DFT results

When InHf4S7 [R-3m] is calculated with DFT (r2SCAN), the average volume per atom is 22.5 Å³ per atom.